DFT results

With r2SCAN, we obtain for CaPdGaSn (R3m) a R at λ = 450 nm of 39 %, a R at λ = 550 nm of 49 %, a R at λ = 633 nm of 58 % and a R at λ = 650 nm of 58 %.